GeSi9 (Cm); GGA-PBEsol; lattice constant a: 12.79 Å; lattice constant b: 3.859 Å; lattice constant c: 9.447 Å
wurtzite silicon carbide, neutral Li interstitial defect (Li_i), (0001) biaxial strain ε = -0.75%, 48-atom cell, Si-rich limit; DFT-LDA (remark: doubtful: it includes the strain energy of another functional's geometry); formation energy: 2.80 eV
Sn3Si5 (Pm); SevenNet-0 (machine-learned potential); formation energy: 0.14 eV/atom
Hf5Zr3Si8 (C2); PW91 (remark: doubtful: it includes the strain energy of another functional's geometry); formation energy: -0.84 eV/atom
PbGe (F-43m), (110) surface, 6.8 Å film; GGA-PBE; surface energy: 0.47 J/m2
NiAu (R-3m); GGA-PBEsol; net magnetic moment: 0.23 μB/atom
Ti4Al2CN (P-3m1), (10-10) surface, film thickness 10.5 Å; GGA-PBEsol; density of states within about 0.2 eV of the Fermi level: 0.717 states/eV per atom
RuIr (R-3m), (11-20) surface, film thickness 6.7 Å; GGA-PBEsol; work function: 4.57 eV
Co2AgCu4 (C2/m), (100) surface, film thickness 15.8 Å; GGA-PBE; net magnetic moment: 0.48 μB/atom
Si5C4Ge (Cm), N substituting for C (site 3 of 4), 1 in 12; GGA-PBEsol; density of states within about 0.4 eV of the Fermi level: 0.136 states/eV per atom
ScGaN2 (P3m1); PET-MAD-S 1.6 (machine-learned potential); formation energy: -1.24 eV/atom
tungsten telluride (WTe2), Nb-for-W substitution (Nb_W) in a sheet, 8.33% Nb doping; GGA-PBEsol; density of states within about 0.4 eV of the Fermi level: 0.240 states/eV per atom
Sr2Pb2O3S (Fmm2), neutral O vacancy (V_O) (site 1 of 2), supercell size: 32 atoms; rev-vdW-DF2; computed widest gap near the Fermi level: 0.522 eV; computed gap between filled and empty levels: 0.075 eV
Ga3PAs2 (Imm2), (010) surface, film thickness 5.9 Å; SCAN (remark: doubtful: it includes the strain energy of another functional's geometry); surface energy: 0.78 J/m2
NiCu2 (Fm-3m), (111) surface, film thickness 15.9 Å; GGA-PBEsol (remark: doubtful: it includes the strain energy of another functional's geometry); surface energy: 1.20 J/m2
Ag3Cu2In (P-6m2), neutral Cu antisite on the In site (Cu_In), supercell size: 24 atoms; GGA-PBE; density of states within about 0.4 eV of the Fermi level: 0.298 states/eV per atom
rock-salt SnSe (Fm-3m), (110) surface, 19.2 Å film; GGA-PBEsol; surface energy: 0.43 J/m2
La3Pd3As4 (I-43d), Zn substituting for Pd, 8.33% Zn; optB88-vdW; density of states within about 0.4 eV of the Fermi level: 0.696 states/eV per atom
In4AlSb5 (Cm), (010) surface, film thickness 6.9 Å; GGA-PBEsol (remark: doubtful: the gap is so narrow that the bands may be crossed or inverted); computed smallest direct gap: 0.400 eV
ilmenite-type LN, (10-11) surface, film thickness 13.0 Å; SevenNet-0+D3(BJ) (machine-learned potential); surface energy: 0.97 J/m2
TaMnSi (P31m), As-for-Si substitution (As_Si) (next to 6 Mn and 3 Ta), 1 out of 9; GGA-PBEsol; density of states within about 0.4 eV of the Fermi level: 0.713 states/eV per atom; spin polarisation near the Fermi level: 9.79 %; net spin moment of the cell: 4.773 μB; largest spin moment on one atom: 0.668 μB
ZrTiNbN3 (Imm2), (010) surface, film thickness 4.4 Å; GGA-PBEsol; surface energy: 1.50 J/m2
Na2Ga2SiGe3O12 (P1); GGA-PBEsol; formation energy: -2.03 eV/atom
GeSi2N4 (P21/m), (010) surface, film thickness 7.4 Å; GGA-PBE; ionization energy: 5.77 eV